Simulation summary

When Ag3LiCl4 (#215) is calculated with optB88-vdW (remark: without LO-TO splitting), the highest zone-center phonon frequency is 362 cm-1.